Simulation summary

| Crystal | Space group | System | Theory | Remark | Result | experiment |
|---|---|---|---|---|---|---|
| ordered Cd0.5Zn0.5Te | P3m1 | -1.5% strain applied along the [11-20] axis | GGA-PBEsol | - | calculated direct band gap 0.698 eV | - |
| ordered Mo0.5W0.5S2 | C2/m | (100) plane strained biaxially by +0.5% | PBE+D3(BJ) | - | first-shell S bond distance (max.) 2.410 Å; strain along the (100) plane normal -0.162 % | - |
| Pb2Nb2O7 | Fd-3m | - | GGA-PBE | doubtful | directionally averaged hole effective mass (harmonic mean) 1.903 m_0 | - |
| AlInO3 (aluminum indium oxide) | R3c | (0001) plane strained biaxially by +0.8% | HSE06@PBE | - | calculated direct band gap 3.950 eV | - |
| Cu3AsS3 | R3c | - | PET-MAD-S 1.6 (machine-learned potential) | - | cell volume per atom 18.0 Å3/atom | - |
| Mo2PS2 | R-3m | at 6 GPa | PBE+D3(BJ) | - | cell volume per atom 14.8 Å3/atom | - |
| cubic calcium ruthenium trioxide | - | - | r²SCAN | - | C44 56.05 GPa; largest local magnetic moment (spin contribution) 1.146 μ_B; Poisson's ratio from the Hill-averaged bulk and shear moduli 0.304; longitudinal acoustic velocity (polycrystalline average) 7.624 km s⁻¹; transverse elastic wave velocity in the polycrystal 4.042 km s⁻¹; elastic Debye temperature θD 591.1 K | CaRuO3 (orthorhombic distorted perovskite, Pnma): Debye temperature 370 K (ceramic, calorimetric, from T^3 term, 3-10 K, thermal-relaxation calorimetry) |
| MgLa2O4 (magnesium lanthanum oxide) | I4/mmm | +1.6% strain applied along the [110] axis | SevenNet-0 (machine-learned potential) | - | strain energy per atom 1.587 meV per atom; axial stress under uniaxial loading (tensile positive) 2.282 GPa | - |